Simulation summary

yttrium oxide chloride, 2D sheet | RPBE | E_vac − E_VBM 7.16 eV
PdSeS (0 1 0) [P2_12_12_1], 5.8 Å slab | DFT (PBEsol) | E_vac − E_VBM 5.39 eV
magnesium titanium trioxide, point defect Cl_O in a sheet, site fraction 1/18 | DFT (PBEsol) (remark: doubtful) | E_vac − E_VBM 2.52 eV
ordered W0.5Mo0.5Se2 [Pmmn], 2D sheet, 1L nanosheet | rev-vdW-DF2 | E_vac − E_VBM 5.43 eV
rhombohedral SbI3 [R-3], sheet, 1 layer | HSE06 hybrid DFT | E_vac − E_VBM 6.61 eV
Ga3In3Se4Te2 [Cm], 2D sheet, 1L nanosheet | revTPSS | E_vac − E_VBM 5.58 eV
germanium(II) iodide, neutral point defect I_Ge in a sheet, 36-site supercell | DFT (PBE) | E_vac − E_VBM 5.70 eV
InGaAlN3 [P21], (100) surface, 9.8 Å film | PBE0@PBE | E_vac − E_VBM 6.61 eV
Hf3Se5S, 2D sheet | DFT-LDA (remark: doubtful) | E_vac − E_VBM 6.67 eV
α-Ga2O3 [R-3c], (10-11) surface, 8.3 Å film | HSE06@PBE | E_vac − E_VBM 8.74 eV
rock-salt silver monochloride (1 1 0), 3.9 Å slab | DFT (PBEsol) | E_vac − E_VBM 6.05 eV; vs measured: AgCl (Fm-3m): ionisation energy 6 eV (photoemission threshold)
Hf2Sn2TeS3Se4, sheet | HSE06 hybrid DFT | E_vac − E_VBM 6.39 eV